First-principles data

interstitial H in amorphous Sn-Zn oxide (Sn:Zn = 1:1) (mean over 5 sites with 1 Sn + 1 Zn around the site) was studied in DFT-HSE06 (remark: a learned potential made the glass; not checked against measurements; in r2SCAN it would probably ionise first at some sites), where its lowest barrier for a single H hop between metal atoms, charge state -1 equals 0.89 eV. Cl on O's site in amorphous In-Ga oxide (In:Ga = 1:5) (mean over sites) was studied in DFT-r2SCAN (remark: a learned potential made the glass; not checked against measurements; a lower hop is often missed; one hop doesn't show how mobile it is; the sites that gave a value needn't be typical), where its lowest energy barrier for one Cl jump between sites at charge state +1 equals 2.04 eV. fluorine interstitial (F_i) in a-In-Ga-Zn-O with In:Ga:Zn = 4:2:3 (average over sites) was studied in DFT-HSE06 (remark: a learned potential made the glass; not checked against measurements; a lower hop is often missed; one hop doesn't show how mobile it is), where its lowest energy barrier for one F jump between sites at charge state -1 equals 1.36 eV. a-InGaZnO4 with interstitial F (mean over 3 sites with 1 In + 2 Zn around the defect's anion) was studied in DFT-HSE06 (remark: a learned potential made the glass; not checked against measurements; a lower hop is often missed; one hop doesn't show how mobile it is), where its lowest energy barrier for one F jump between sites at charge state -1 equals 1.07 eV. Within DFT-HSE06, O vacancy in amorphous In–Ga–Zn–O with a cation ratio In:Ga:Zn of 2:3:1 (avg. of 4 O sites, NN = 2 In + 1 Ga + 1 Zn) (remark: a learned potential made the glass; not checked against measurements) is found to have a lowest single-hop migration barrier of the vacancy in charge state +2 of 0.65 eV. chlorine interstitial (Cl_i) in a-In-Ga-Zn-O with In:Ga:Zn = 2:1:1 (average over sites) was studied in HSE06 (relaxed in HSE06) (remark: a learned potential made the glass; not checked against measurements; a lower hop is often missed; one hop doesn't show how mobile it is; the sites that gave a value needn't be typical), where its lowest energy barrier for one Cl jump between sites at charge state -1 equals 1.64 eV. Within HSE06 (relaxed in HSE06), Cl interstitial in amorphous In-Zn-O (In:Zn = 2:1) (average over sites) (remark: a learned potential made the glass; not checked against measurements; a lower hop is often missed; one hop doesn't show how mobile it is) is found to have a lowest energy barrier for one Cl jump between sites at charge state -1 of 1.38 eV. an H-occupied O vacancy in amorphous In-Al oxide with In:Al = 2:1 (average over sites) was studied in HISS (remark: a learned potential made the glass; not checked against measurements; in r2SCAN it would probably ionise first at some sites), where its lowest barrier for a single H hop between metal atoms, charge state +1 equals 1.26 eV.